Computed values

1. GeSe$_{2}$ (germanium(IV) selenide) (space group #43): DFT (PBEsol) average volume per atom 29 Å^3/atom